DFT results

bare monoclinic HfO2(-111), C atom (in C2H6N; bonded to 3 H and N; C-N 1.48 Å) of the adsorbed product of the step SiMe3(NMe2) → SiMe3* + NMe2*, coverage 0.76 per nm² | PBEsol ΔSCF on r2SCAN+rVV10 geometries (remark: its lab check passed, but had no case like this; the product may have lower forms) | carbon 1s ionisation energy referred to the adsorbate-free surface's vacuum level after calibration against a single measured line: 290.71 eV
CF2/amorphous SiO2 adsorption system, dried surface with strained, exposed silicon and 1.4 free OH per nm², coverage 0.69 per nm², reacted: its C on 1 O and 1 Si, inserted into a surface bond, and in the surface 1 Si-O bond opened | ωB97M-V//r2SCAN+rVV10 (remark: the same calculation in r2SCAN+rVV10 missed its lab check; one small patch, and a learned potential made the glass; the surface is metastable, as it has a lower form; other products may be lower) | reactive adsorption energy from the gas (negative if exothermic): -2.57 eV
gaseous Hf(NMe2)3(StBu) | PBE0-D3(BJ) | magnitude of the dipole moment: 2.28 D | HOMO energy level: -6.02 eV | calculated frontier orbital energy gap: 5.68 eV | ZPE correction to the electronic energy: 965.0 kJ mol⁻¹ | S°(298 K): 676 J/(mol K) | harmonic frequency of the strongest IR band: 2969 1/cm
Pca2₁ HfO2 with Gd on 12.5% and Nb on 12.5% of the cation sites, σ = 0, single SQS configuration, Hf24Gd4Nb4O64 | HSE06 (remark: not checked against measurements) | unit-cell parameter a: 5.285 Å | lattice parameter b: 5.068 Å | c lattice parameter: 5.099 Å
native oxide of tungsten, modeled as amorphous WO3 with 4.1 OH per nm², reaction O-H* + HfI4 → O-HfI3* + HI, 1.46 nm² periodic slab model | r2SCAN+rVV10 (remark: not checked against measurements; one patch of a glass that a learned potential made) | ΔE, separated reactants → adsorbed products: -1.22 eV | overall reaction energy, separated reactants to separated products: -0.83 eV | E_des of the gaseous product: 0.39 eV
silicon carbide (SiC) (F-43m), perfect dislocation of pure screw character, Burgers vector 1/2⟨110⟩, line along ⟨110⟩, core structure: shuffle set, in the middle of a six-membered ring, dipole array with cores 15 Å apart | r2SCAN (remark: not checked against measurements) | Ec at r0 = b: 1.199 eV/Å | E/L (core + elastic): 2.178 eV/Å | prelogarithmic factor Kb²/4π: 0.899 eV/Å | excess volume per unit length of dislocation line: 1.4 Å³/Å
aqueous reaction HF + H6O5Si3 (SMILES O[Si]1(O)O[SiH2]O[SiH2]O1) → SiF(OH)2(OSiH2OSiH2OH), 1 M undissociated species in pure water, implicit solvent only | LC-ωPBE-D3(BJ)/SMD//B3LYP-D4 (remark: checked against only a few measurements; the continuum hydrates HF too weakly) | Gibbs free energy change for the reaction at 25 °C: -17.2 kJ mol⁻¹
glassy La2Si2O7, reaction Si-O + H2O → Si-OH + H-O of one molecule with one Si-O bond, at one 1.62 Å bond selected for low product energy, attacked Si coordinated by 4 O, leaving O by 1 Si and 2 La, its other bonds at 100° and 145° to the breaking bond | PBE0-D3(BJ) on r2SCAN+rVV10 geometries (remark: a learned potential made the glass) | calculated supercell bandgap at the Γ point prior to insertion of the molecule: 6.68 eV | calculated zone-center band gap of the supercell with the intact molecule next to the reaction site: 6.73 eV | calculated cell bandgap at the Γ point after the reaction: 6.74 eV
dissociation of adsorbed CH3C(CH2)NC(CH3)N into adsorbed CH3C(CH)NC(CH3)N and H on the Al/Ni-terminated NiAl(110) surface | rev-vdW-DF2 (remark: not checked against measurements) | reaction energy relative to isolated adsorbed species, without coadsorbate interactions: -0.01 eV
an O vacancy holding one H in amorphous In-Ga-Zn oxide (In:Ga:Zn = 1:2:1), mean over sites, Fermi level at the conduction band minimum, against ½O2 and ½H2 | r2SCAN (remark: a learned potential made the glass; not checked against measurements) | formation energy at charge +1: 3.19 eV
gas-phase dissociative electron attachment e⁻ + SiCl(OMe) → Si(OMe)⁻ + Cl | r2SCAN-D4//ωB97X-D3(BJ) (remark: not checked against measurements) | Eth (thermochemical, 0 K): 3.99 eV
gas-phase reaction Hf(MeCp)2Me(OMe) + HF → Hf(MeCp)MeF(OMe) + MeCpH | ωB97M-V//PBE0-D3(BJ) (remark: not checked against measurements; the barrier from the reactants' complex may be much higher) | one-step activation enthalpy at 298 K relative to the separated reactants: 48.6 kJ mol⁻¹ | single-step activation free energy from separated reactants at 298 K and 1 bar: 90 kJ mol⁻¹ | single-step activation free energy from separated reactants at 500 K and 1 bar: 120 kJ mol⁻¹ | single-step activation free energy from separated reactants at 700 K and 1 bar: 151 kJ mol⁻¹
amorphous Al2O3 film on amorphous InGaZn4O7, O atom (bonded to 2 Al at 1.81 to 1.92 Å and 2 Zn at 1.99 to 2.08 Å; 3.0 Å from the defect's centre; 0.2 Å into the amorphous Al2O3 from the interface) at C on O's site with added H (charge -1; 1.6 Å into the amorphous InGaZn4O7 from the interface) in a stack | HSE06 ΔSCF (remark: atoms' shifts narrowly missed their lab check; one small model of the interface; a lower structure may be missing; includes this model's interface dipole) | oxygen 1s binding energy minus its average over the interior of the amorphous InGaZn4O7 lacking the defect: -0.08 eV
β-MgPd3 (Pm-3m), averaged over orientations, single crystal with fully diffuse surfaces | r2SCAN + SOC + a Boltzmann size-effect model (remark: not checked against measurements; its bulk resistivity comes from a calculation that missed its lab check) | ρ(295 K) of a square wire, w = h = 5 nm: 28.5 micro-ohm cm | ρ(295 K) of a square wire, w = h = 10 nm: 19.1 micro-ohm cm | ρ(295 K) of a square wire, w = h = 20 nm: 14.1 micro-ohm cm | ρ(295 K) of a square wire, w = h = 50 nm: 10.9 micro-ohm cm
arsenic triselenide (As2Se3) (C2/m), sodium substitutional on arsenic, Wyckoff letter i, multiplicity 4, first shell of 3 Se, mean neighbour distance 2.47 Å, atoms exchanged with the pure elements | HSE06 (remark: not checked against measurements) | defect formation energy E^f for a mid-gap Fermi level: -1.53 eV | favored charge state for the Fermi level at the gap center: -2 e | E_form at the VBM (q = 0): -1.27 eV | E_form at the VBM (q = -2): -0.51 eV
free-standing ZrO2 slab (parent phase: monoclinic P21/c, orientation: (100), cation layers: 5), no adsorbates | r2SCAN+rVV10 (remark: not checked against measurements; the k-mesh can miss a band edge) | ionisation potential referenced to the higher of the two faces' vacuum levels: 7.47 eV | ionisation energy on the lower-vacuum-level side: 7.20 eV | electron affinity referenced to the higher of the slab's two vacuum levels: 3.51 eV | EEA on the low-vacuum-level side of the slab: 3.24 eV | calculated energy band gap (counting any surface states): 4.0 eV
gas-phase proton-transfer reaction Ni(CH2CHCH2)2 + N2H4 → Ni(CH2CHCH2)(NH2NH) + CH3CHCH2 | ωB97X-D3(BJ) | new Ni–N bond length in the first product: 1.85 Å | first-product Mayer bond order for the newly created Ni–N bond: 1.30 | Hirshfeld atomic charge of nickel in product 1: 0.09 e | distance between the newly bonded H and C atoms in the second product: 1.10 Å | second-product Mayer bond order for the newly created H–C bond: 0.96
Cu(111) (clean surface), ordered monolayer of the carboxylic acid C7H6O2 (R-COOH → RCOO* + ½ H2, R = phenyl), areal density 4.55 nm⁻², 2-molecule supercell | rev-vdW-DF2 (remark: this kind of calculation missed its lab check; such changes were mostly too negative) | ΔWF upon coating: -1.36 eV
a-In–Ga–Zn–O with cation ratio In:Ga:Zn = 10:1:1, In atom (bonded to 6 O at 2.09 to 2.43 Å), non-defective cell, melt-quench realization 2 | r2SCAN with semicore states (remark: such values missed their lab check, which had only other elements; a learned potential made the glass) | C_Q(¹¹⁵In): 199 MHz
the aqueous cleavage of the Si-N bond of Si(OH)3-NH2 (a cluster model of silicon nitride) by water, 6 further explicit waters, in pure water, associative path | r2SCAN-D4/SMD//B3LYP-D4 (remark: this method missed its lab check; the change with temperature is unreliable; ωB97M-V's Si-N barriers are far below those from measured etch rates) | log10(k_Eyring/s⁻¹) per bond at 80 °C in pure water: 7.2 | log10(k_Eyring/s⁻¹) per bond at 160 °C in pure water: 6.4
aqueous-phase acidic hydrolysis of the silicon–nitrogen bond by H3O⁺ in silicon nitride modeled as the Si(OH)3-NHSiH3 cluster, 3 additional explicit water molecules, 1 M etchant, associative mechanism | ωB97M-V/SMD//B3LYP-D4 (remark: this method missed its lab check; ωB97M-V's Si-N barriers are far below those from measured etch rates) | Gibbs free energy barrier at 25 °C (largest rise from the reactants or any preceding minimum): 42.5 kJ mol⁻¹ | log10(k_Eyring/s⁻¹) per bond at 25 °C with 1 mol/L etchant: 5.3 | per-bond log_10(k_TST/L mol⁻¹ s⁻¹) at 25 °C in the dilute limit: 5.3
elementary step CFO* + * → CO* + F* on Rh(111) | optB88-vdW//rev-vdW-DF2 (remark: the same calculation in rev-vdW-DF2 missed its lab check; the saddle is mainly another motion than the bond's breaking) | Ea from the adsorbed reactant: 0.23 eV
dicobalt hexacarbonyl tert-butylacetylene adsorbed on a free monolayer of MoS2, coverage 0.72 per nm², intact | r2SCAN+rVV10 (remark: not checked against measurements) | E_ads (negative for stable adsorption): -0.76 eV
hydroxylated wurtzite ZnO(0001), with 5.6 bridging OH per nm², reaction O-H* + SiH2Cl2 → O-SiH2Cl* + HCl (first ligand exchange), 1.08 nm² cell | r2SCAN+rVV10 (remark: not checked against measurements; a more strongly bound state lies off this path; the polar slab has an unscreened field) | adsorption energy before reaction (negative if bound): -1.57 eV
F at an interstitial site in amorphous In-Ga-Zn oxide (In:Ga:Zn = 2:1:1 at. ratio), site of a threefold-coordinated fluoride anion at charge -1, F–In distances of 2.26, 2.44 and 2.47 Å, Fermi energy at the conduction band edge, with respect to ½F2 | HISS (remark: a learned potential made the glass; not checked against measurements; one site in one model) | formation energy at charge -1: -3.49 eV
dissociation of adsorbed Al(N(CH3)3) into adsorbed Al and adsorbed N(CH3)3 on the Al-terminated RuAl(100) surface | harmonic transition-state theory on r2SCAN+rVV10//rev-vdW-DF2 (remark: the same calculation in rev-vdW-DF2 missed its lab check on barriers; a lower minimum than the products' lies just after the saddle; only an estimate, as no saddle converged) | log10(k_rev/s⁻¹) at 300 °C, per site at unit coverages: 7.4
supported W_2 cluster on hydroxylated α-Al2O3(0001) at a bridging-OH density of 15.3 nm⁻², prior to any reaction with the substrate | rev-vdW-DF2 (remark: the same calculation in r2SCAN+rVV10 missed its lab check; may include a change of the surface itself; rests on an intact structure that is metastable against reacting with the surface; the flat form isn't level) | energy of the heaped or upright form less the flat-lying form: -0.01 eV
a-Si:H with 10 at.% H (H12Si108 model), reaction Si-H + H2O → Si-OH + H2 of one molecule with one Si-H bond, at one 1.5 Å bond picked for a low transition state, with the attacked Si bonded to H at 1.50, Si at 2.30, Si at 2.32 and Si at 2.32 Å, and the leaving H to 1 Si | transition-state theory on r2SCAN+rVV10 (remark: not checked against measurements; a learned potential made the glass; some cells of the glass have a lower form; no tunnelling or back reaction) | common logarithm of the rate per bond in s⁻¹ at sorption equilibrium with 1 bar of gas at 400 °C: -2.6 | common logarithm of the rate per bond in s⁻¹ at sorption equilibrium with 1 bar of gas at 900 °C: 0.9
amorphous Si3N4 with 4.3 NH2 and 4.3 NH per nm², tricarbonyl(trimethylenemethane)ruthenium adsorbed on a full inhibitor layer of HCOOH (bound by HCOOH + NH2* → CHO2* + NH3; 4.3 per nm²), 1.16 nm² cell | transition-state theory on rev-vdW-DF2//r2SCAN+rVV10 (remark: not checked against measurements; one patch of a glass that a learned potential made; the slab has a lower form; with estimated vibrations) | lg(k_des/s⁻¹), molecular desorption, T = 150 °C: 12.5
gas-phase reaction Hf(NHMe)(NMe2)3 → HfH(NMe2)3 + HN=CH2 | transition-state theory on PBE0-D3(BJ) (remark: not checked against measurements; the saddle lies below the separated products) | common logarithm of the unimolecular rate coefficient in the high-pressure limit (s⁻¹), 200 °C: -8.9 | common logarithm of the unimolecular rate coefficient in the high-pressure limit (s⁻¹), 300 °C: -5.2 | common logarithm of the unimolecular rate coefficient in the high-pressure limit (s⁻¹), 400 °C: -2.5
bare (110) face of tungsten, reaction [S]* + Ru(tmm)(CO)3 → [S]Ru(tmm)(CO)2* + CO (Ru(tmm)(CO)3 = tricarbonyl(trimethylenemethane)ruthenium) at a full inhibitor layer of butanethiol (bound by BuSH → C4H9* + S* + ½ H2; 2.7 per nm²), 1.48 nm² supercell, gas pressure 10 Pa | transition-state theory on r2SCAN+rVV10 (remark: not checked against measurements; from a constrained structure, not a true saddle; with estimated vibrations) | log10 of the net rate per site in s⁻¹ at 150 °C, ignoring competing reactions: -9.5 | log10 of the net rate per site in s⁻¹ at 250 °C, ignoring competing reactions: -7.7 | log10 of the net rate per site in s⁻¹ at 350 °C, ignoring competing reactions: -6.7
initially bare Al(110), after adsorbing 8.9 F per nm², 0.90 nm² cell | RPBE//r2SCAN+rVV10 (remark: a rebuilt layer, which a real surface needn't reach; r2SCAN+rVV10 missed its lab check on level shifts) | work function: 5.36 eV | ΔΦ relative to the unmodified surface: 1.33 eV